Simulation summary

Crystal; System; Method; Remark; Result
non-crystalline Al2O3 carrying 7.2 fluorine atoms per nm² of surface; "F atom (bonded to C; F-C 1.35 Å) of intact adsorbed hexafluorobutadiene, coverage 0.90 × 10¹⁴ cm⁻²"; r²SCAN on r²SCAN+rVV10 geometries; "one small patch, and a learned potential made the glass; the surface is metastable, as it has a lower form"; "Bader charge of F (ground state) -0.64 e; Bader charge of F (with the core hole, counting its charge) 0.07 e; adsorbate's gain of Bader electrons with the core hole (which overstates the charge transfer) 0.05"
bare (0001)-oriented β-Si3N4 surface; "F atom (in F3W; bonded to W; one of 2 alike) of the adsorbed product of the step WF5* → WF4* + F* (earlier: WF6 dissociates at its bond to F), coverage 0.67 × 10¹⁴ cm⁻²"; r²SCAN on r²SCAN+rVV10 geometries; "the surface is metastable, as it has a lower form; the product may have lower forms; less sure, as electrons probably drifted into a level that the hole pulls down"; "Bader charge of F (with the core hole, counting its charge) 0.04 e; adsorbate's gain of Bader electrons with the core hole (which overstates the charge transfer) 0.54"
hydroxyl-covered monoclinic ZrO2(-111) with a bridging OH density of 4.5 × 10¹⁴ cm⁻²; "F atom (bonded to W; one of 3 alike) of intact adsorbed WF6, coverage 0.75 × 10¹⁴ cm⁻²"; r²SCAN on r²SCAN+rVV10 geometries; a bond of the surface opens; "Bader charge of F (ground state) -0.56 e; range of the initial-state F 1s shifts over the like atoms (highest less lowest) 0.60 eV"
hydroxylated monoclinic HfO2(-111), with 2.3 terminal OH and 2.3 bridging OH per nm²; F atom (bonded to Si) of intact adsorbed SiF2, coverage 0.76 per nm²; r²SCAN on r²SCAN+rVV10 geometries; -; "Bader charge of F (ground state) -0.86 e; Bader charge of F (with the core hole, counting its charge) -0.03 e; adsorbate's gain of Bader electrons with the core hole (which overstates the charge transfer) 0.24"